Calculated properties

compound; symmetry; system; functional; remark; result
(11-20)-oriented Hf4C3N surface; R-3m, #166; 6.5-Å-thick slab; PET-OMat-S (machine-learned potential); -; surface energy 3.09 J/m2
Nb2AsP; Imm2; -; DFT (PBEsol); doubtful; density of states within about 0.2 eV of the Fermi level 0.183 states/eV per atom